Computed values

- MoSi3 in I4/mmm: DFT-r2SCAN mass per unit volume 5.19 g cm⁻³, decomposition energy ΔE$_{d}$ (compound minus competing phases) 298 meV/atom, cohesive energy 4.96 eV per atom, density of states at the Fermi level 0.32 per eV per atom
- orthorhombic TiSnO$_{4}$ in Cmmm: DFT-r2SCAN mass per unit volume 5.67 g cm⁻³, decomposition energy ΔE$_{d}$ (compound minus competing phases) 25 meV/atom, cohesive energy 5.79 eV per atom
- orthorhombic Na$_{2}$MgMoO$_{4}$ in Pmn2$_{1}$: r²SCAN+U mass per unit volume 3.72 g cm⁻³, decomposition energy ΔE$_{d}$ (compound minus competing phases) 104 meV/atom
- ScVWO7 in P21/c: r²SCAN+rVV10 mass per unit volume 5.20 g cm⁻³, decomposition energy ΔE$_{d}$ (compound minus competing phases) 75 meV/atom, cohesive energy 6.52 eV per atom